Simulation summary

* IrGe4 (#152), Ta on the Ge site (Ta(Ge)) (site 2 of 3), 1 out of 24: DFT-PBEsol mean density of states in a window of roughly ±0.4 eV centred on EF 0.254 states/eV per atom